gaseous WCl5(NH2)
functional: PBE0-D3(BJ)
dipole moment: 3.44 D
highest occupied molecular orbital eigenvalue, ε$_{HOMO}$: -8.39 eV
calculated HOMO–LUMO gap: 3.65 eV
ZPE: 87.7 kJ/mol
entropy at 298 K and standard pressure: 433 J/(mol K)
harmonic vibrational frequency of the most intense IR band: 687 cm-1

gaseous SbCl2
functional: PBE0-D3(BJ)
dipole moment: 2.43 D
highest occupied molecular orbital eigenvalue, ε$_{HOMO}$: -6.36 eV
calculated HOMO–LUMO gap: 3.00 eV
ZPE: 5.2 kJ/mol
entropy at 298 K and standard pressure: 310 J/(mol K)
harmonic vibrational frequency of the most intense IR band: 361 cm-1

gaseous SiH2CH3
functional: ωB97X-D3(BJ)
dipole moment μ: 0.93 D

gaseous CCl2I2, name: dichlorodiiodomethane
functional: ωB97M-V without VV10//ωB97X-D3(BJ)
μ: 0.52 D

gaseous RuF3Cl, name: chlorotrifluororuthenium
functional: ωB97M-V without VV10//ωB97X-D3(BJ)
remark: a ground state's spin is unsure
μ: 0.97 D

gaseous TiCp(NEtMe)3
functional: PBE0-D3(BJ)
dipole moment: 0.40 D
highest occupied molecular orbital eigenvalue, ε$_{HOMO}$: -5.60 eV
calculated HOMO–LUMO gap: 4.88 eV
ZPE: 1093.7 kJ/mol
entropy at 298 K and standard pressure: 652 J/(mol K)
harmonic vibrational frequency of the most intense IR band: 2974 cm-1

gaseous Si(NMe2)3(OCH2CF3)
functional: PBE0-D3(BJ)
dipole moment: 2.64 D
highest occupied molecular orbital eigenvalue, ε$_{HOMO}$: -6.15 eV
calculated HOMO–LUMO gap: 5.85 eV
ZPE: 783.0 kJ/mol
entropy at 298 K and standard pressure: 614 J/(mol K)
harmonic vibrational frequency of the most intense IR band: 1185 cm-1

an isolated pair of neutral S and Ag atoms, lowest electronic state found, positive if the Ag end is positive
functional: scalar-relativistic r2SCAN
dipole moment at R = 0.6 Å: 0.42 D
dipole moment at R = 0.7 Å: 0.17 D
dipole moment at R = 0.8 Å: 1.34 D
dipole moment at R = 0.9 Å: 1.50 D
dipole moment at R = 1 Å: 1.76 D
dipole moment at R = 1.1 Å: 0.76 D

gaseous BCl3, name: boron trichloride
functional: ωB97M-V without VV10//ωB97X-D3(BJ)
μ: 0.00 D
static isotropic electronic polarizability α$_{iso}$: 8.30 Å^3

gaseous GaMe2(CF3)
functional: PBE0-D3(BJ)
dipole moment: 3.22 D
highest occupied molecular orbital eigenvalue, ε$_{HOMO}$: -8.05 eV
calculated HOMO–LUMO gap: 6.70 eV
ZPE: 222.3 kJ/mol
entropy at 298 K and standard pressure: 435 J/(mol K)
harmonic vibrational frequency of the most intense IR band: 1066 cm-1

gaseous GeS2, name: germanium disulfide
functional: ωB97M-V without VV10//ωB97X-D3(BJ)
μ: 0.00 D

gaseous RuBr2
functional: PBE0-D3(BJ)
remark: spin-orbit coupling is treated only roughly
dipole moment: 0.00 D
highest occupied molecular orbital eigenvalue, ε$_{HOMO}$: -7.87 eV
calculated HOMO–LUMO gap: 3.74 eV
ZPE: 3.8 kJ/mol
entropy at 298 K and standard pressure: 312 J/(mol K)
harmonic vibrational frequency of the most intense IR band: 326 cm-1

cobalt–xenon neutral-atom pair in isolation, lowest state found, positive when the dipole vector (− to +) points toward Xe
functional: scalar-relativistic r2SCAN
dipole moment at R = 1.3 Å: -0.87 D
dipole moment at R = 1.4 Å: -1.40 D
dipole moment at R = 1.5 Å: -1.40 D
dipole moment at R = 1.6 Å: -1.24 D
dipole moment at R = 1.8 Å: -0.53 D
dipole moment at R = 2 Å: 1.13 D

gaseous YI2, name: yttrium diiodide
functional: ωB97M-V without VV10//ωB97X-D3(BJ)
μ: 2.43 D

gaseous HfCl3F
functional: ωB97X-D3(BJ)
dipole moment μ: 0.04 D

gaseous SnMe2(OH)2
functional: PBE0-D3(BJ)
dipole moment: 1.41 D
highest occupied molecular orbital eigenvalue, ε$_{HOMO}$: -7.98 eV
calculated HOMO–LUMO gap: 7.28 eV
ZPE: 258.1 kJ/mol
entropy at 298 K and standard pressure: 406 J/(mol K)
harmonic vibrational frequency of the most intense IR band: 608 cm-1